DFT results

According to r²SCAN, the hafnium zirconium nitride HfZrN$_2$ (space group P4/mmm) (remark: doubtful: it includes the strain energy of another functional's geometry) has a formation enthalpy of -2.0 eV/atom.
According to PET-OMat-S (machine-learned potential), Ge$_3$Sn (space group P-3m1) has a formation enthalpy of 0.0 eV/atom.
At the PBE level, the hafnium tin oxide HfSnO$_4$ (space group P2$_1$2$_1$2) (remark: doubtful: it includes the strain energy of another functional's geometry) shows a formation enthalpy of -2.5 eV/atom.
According to MACE-MPA-0 (machine-learned potential), the hafnium zirconium tin oxide Hf$_2$ZrSnO$_8$ (space group Pmm2) has a formation enthalpy of -3.1 eV/atom.
According to PBE+D3(BJ), the tantalum tungsten rhenium sulfide Ta$_2$WReS$_8$ (space group Pmm2) has a formation enthalpy of -1.0 eV/atom.
According to PET-OMat-S (machine-learned potential), Ag$_5$In$_3$Bi$_4$ intermetallic (space group Pmm2) has a formation enthalpy of 0.1 eV/atom.
According to WC, trigonal Ge3SSeTe (space group P3m1, #156) has a formation enthalpy of -0.2 eV/atom.
At the PBEsol level, GaIn2BN4 (space group Pm) shows a formation enthalpy of -0.2 eV/atom.
At the LDA level, SnPb$_4$SeTe$_4$ (space group R3m) shows a formation enthalpy of -0.4 eV/atom.
At the revPBE+D3(BJ) level, As$_8$Se$_9$ (space group R-3m) (remark: doubtful: it includes the strain energy of another functional's geometry) shows a formation enthalpy of -0.1 eV/atom.
At the SevenNet-0 (machine-learned potential) level, Zr$_2$Sr$_2$O$_3$S$_3$ (space group Pmmm) shows a formation enthalpy of -2.3 eV/atom.
According to PBEsol, hexagonal InNi$_2$ has a formation enthalpy of -0.1 eV/atom.
According to r²SCAN+rVV10, Sc2Ge2O5 (space group P-3m1) has a formation enthalpy of -2.3 eV/atom.
According to PBE, InSc4Al2N7 (space group I4mm) has a formation enthalpy of -1.3 eV/atom.
According to MACE-MPA-0 (machine-learned potential), the hafnium zirconium vanadium nitride Hf$_2$Zr$_3$VN$_6$ (space group C2) has a formation enthalpy of -1.6 eV/atom.
According to PBEsol, the indium gallium phosphide In$_3$GaP$_4$ (space group R3m) has a formation enthalpy of -0.2 eV/atom.